Simulation summary

- Ru5Mg2B4 (Pbam): PBEsol temperature coefficient of resistance (TCR) at 300 K 0.40 % per K, electrical resistivity at 77 K 3.5 μΩ-cm, ρ_wire (8 nm, 300 K, best of three axes) 26 μΩ-cm, 300 K current-weighted mean free path of conduction electrons 6.5 nm, Drude scattering time τ at 300 K 17 fs, electronic contribution to the thermal conductivity at 300 K (Wiedemann–Franz law) 25 W m-1 K-1
- Nb2W3Mo2 (R-3m): r2SCAN temperature coefficient of resistance (TCR) at 300 K 0.38 % per K, electrical resistivity at 77 K 0.65 μΩ-cm, ρ_wire (8 nm, 300 K, best of three axes) 16 μΩ-cm, 300 K current-weighted mean free path of conduction electrons 19 nm, Drude scattering time τ at 300 K 20 fs, electronic contribution to the thermal conductivity at 300 K (Wiedemann–Franz law) 130 W m-1 K-1
- Ni3Ge2 (Pmma): r2SCAN temperature coefficient of resistance (TCR) at 300 K 0.36 % per K, electrical resistivity at 77 K 4.4 μΩ-cm, ρ_wire (8 nm, 300 K, best of three axes) 25 μΩ-cm, 300 K current-weighted mean free path of conduction electrons 5.7 nm, Drude scattering time τ at 300 K 11 fs, electronic contribution to the thermal conductivity at 300 K (Wiedemann–Franz law) 30 W m-1 K-1
- HfAsS (Immm): r2SCAN temperature coefficient of resistance (TCR) at 300 K 0.36 % per K, electrical resistivity at 77 K 17 μΩ-cm, ρ_wire (8 nm, 300 K, best of three axes) 59 μΩ-cm, 300 K current-weighted mean free path of conduction electrons 6.9 nm, Drude scattering time τ at 300 K 13 fs, electronic contribution to the thermal conductivity at 300 K (Wiedemann–Franz law) 7.4 W m-1 K-1
- ThRu (Cmcm): r2SCAN temperature coefficient of resistance (TCR) at 300 K 0.34 % per K, electrical resistivity at 77 K 6.0 μΩ-cm, ρ_wire (8 nm, 300 K, best of three axes) 34 μΩ-cm, 300 K current-weighted mean free path of conduction electrons 5.7 nm, Drude scattering time τ at 300 K 9.3 fs, electronic contribution to the thermal conductivity at 300 K (Wiedemann–Franz law) 25 W m-1 K-1
- TlTh2 (I4/mcm): PBEsol + spin-orbit coupling temperature coefficient of resistance (TCR) at 300 K 0.34 % per K, electrical resistivity at 77 K 12 μΩ-cm, ρ_wire (8 nm, 300 K, best of three axes) 51 μΩ-cm, 300 K current-weighted mean free path of conduction electrons 4.4 nm, Drude scattering time τ at 300 K 11 fs, electronic contribution to the thermal conductivity at 300 K (Wiedemann–Franz law) 14 W m-1 K-1
- Sc4Se3S2 (C2/m): r2SCAN temperature coefficient of resistance (TCR) at 300 K 0.37 % per K, electrical resistivity at 77 K 7.2 μΩ-cm, ρ_wire (8 nm, 300 K, best of three axes) 71 μΩ-cm, 300 K current-weighted mean free path of conduction electrons 4.6 nm, Drude scattering time τ at 300 K 9.4 fs, electronic contribution to the thermal conductivity at 300 K (Wiedemann–Franz law) 14 W m-1 K-1
- AgBa (Pnma): r2SCAN temperature coefficient of resistance (TCR) at 300 K 0.34 % per K, electrical resistivity at 77 K 12 μΩ-cm, ρ_wire (8 nm, 300 K, best of three axes) 65 μΩ-cm, 300 K current-weighted mean free path of conduction electrons 6.0 nm, Drude scattering time τ at 300 K 14 fs, electronic contribution to the thermal conductivity at 300 K (Wiedemann–Franz law) 14 W m-1 K-1
- Heusler SnNi2Sc (Fm-3m): PBEsol + spin-orbit coupling temperature coefficient of resistance (TCR) at 300 K 0.35 % per K, electrical resistivity at 77 K 8.0 μΩ-cm, ρ_wire (8 nm, 300 K, best of three axes) 51 μΩ-cm, 300 K current-weighted mean free path of conduction electrons 3.4 nm, Drude scattering time τ at 300 K 7.7 fs, electronic contribution to the thermal conductivity at 300 K (Wiedemann–Franz law) 18 W m-1 K-1
- CsCl-type YTl (Pm-3m): r2SCAN temperature coefficient of resistance (TCR) at 300 K 0.34 % per K, electrical resistivity at 77 K 7.5 μΩ-cm, ρ_wire (8 nm, 300 K, best of three axes) 53 μΩ-cm, 300 K current-weighted mean free path of conduction electrons 6.7 nm, Drude scattering time τ at 300 K 7.8 fs, electronic contribution to the thermal conductivity at 300 K (Wiedemann–Franz law) 21 W m-1 K-1
- Al4ZrSc (F-43m): r2SCAN temperature coefficient of resistance (TCR) at 300 K 0.39 % per K, electrical resistivity at 77 K 1.7 μΩ-cm, ρ_wire (8 nm, 300 K, best of three axes) 50 μΩ-cm, 300 K current-weighted mean free path of conduction electrons 16 nm, Drude scattering time τ at 300 K 37 fs, electronic contribution to the thermal conductivity at 300 K (Wiedemann–Franz law) 44 W m-1 K-1
- Cu2Sb (P4/nmm): r2SCAN temperature coefficient of resistance (TCR) at 300 K 0.35 % per K, electrical resistivity at 77 K 1.8 μΩ-cm, ρ_wire (8 nm, 300 K, best of three axes) 22 μΩ-cm, 300 K current-weighted mean free path of conduction electrons 13 nm, Drude scattering time τ at 300 K 12 fs, electronic contribution to the thermal conductivity at 300 K (Wiedemann–Franz law) 78 W m-1 K-1